First-principles data

1. trigonal MgBe2N2(0001) on cubic InSb(111)A: r2SCAN+rVV10 with HSE06 band edges Ev(film) - Ev(substrate) -2.11 eV, Ec(film) - Ec(substrate) 3.23 eV
2. P-3m1 Ba5Nb4O15(0001) on P63/mmc WSe2(0001): r2SCAN+rVV10 with HSE06 band edges Ev(film) - Ev(substrate) -1.19 eV, Ec(film) - Ec(substrate) 1.50 eV
3. Im-3m Cs(110) on Fm-3m Pt(111), fit 3: r2SCAN+rVV10 work per unit area to separate the interface into two free surfaces 1.49 J/m², minimum distance across the interface d_min 3.25 angstrom, contact potential difference (CPD) -3.75 eV
4. rhombohedral CuAlO2(01-12) on cubic CaF2(110): r2SCAN+rVV10 work per unit area to separate the interface into two free surfaces 0.709 J/m², minimum distance across the interface d_min 1.90 angstrom, potential step due to the interface dipole 2.03 eV
5. tetragonal Sn(110) on orthorhombic Co2Si(001): r2SCAN+rVV10 work per unit area to separate the interface into two free surfaces 2.47 J/m², minimum distance across the interface d_min 2.46 angstrom, contact potential difference (CPD) -0.286 eV
6. tetragonal SnO(001) on orthorhombic SrBi2Ta2O9(100): r2SCAN+rVV10 work per unit area to separate the interface into two free surfaces 0.481 J/m², minimum distance across the interface d_min 2.76 angstrom, potential step due to the interface dipole -1.19 eV
7. tetragonal Bi2O2Se(103) on tetragonal InGaAs2(112) [zincblende (110)]: r2SCAN+rVV10 work per unit area to separate the interface into two free surfaces 0.848 J/m², minimum distance across the interface d_min 1.89 angstrom, potential step due to the interface dipole -0.316 eV
8. MoSi2-type FeAl2 in I4/mmm: r2SCAN+rVV10 adhesion energy per unit area on MgO(001) at the r²SCAN+rVV10 level 2.03 J/m², specific interfacial energy σ with the (001) face of MgO calculated using r2SCAN+rVV10 1.03 J/m², wetting ratio Wad/2γ with MgO(001) (r²SCAN+rVV10) 0.56
9. BaHfxTi1−xO3 (x = 0.75)/BaSnxGe1−xO3 (x = 0.75) on a (001) BaSn0.75Ge0.25O3 substrate: a dielectric-dependent hybrid + SOC (remark: this method failed a lab check: barrier for electrons) Ec(second layer) - Ec(first layer) -1.99 eV
10. MnNb/a-Al2O3: r²SCAN (remark: a learned potential made the glass) workfunction of the detached gate metal 3.73 eV, unrelaxed work of separation 2.46 J/m²
11. cubic Pt(111) on hexagonal V2GaC(0001), coincidence cell 2: r2SCAN+rVV10 work per unit area to separate the interface into two free surfaces 5.97 J/m², minimum distance across the interface d_min 2.35 angstrom, contact potential difference (CPD) 0.967 eV
12. tetragonal PtS(100) with a hexagonal CrSb(10-11) overlayer: r2SCAN+rVV10 with HSE06 band edges (remark: this method failed a lab check: a barrier's change between two metals on one substrate) barrier height ΦBn 0.944 eV, barrier height ΦBp 0.623 eV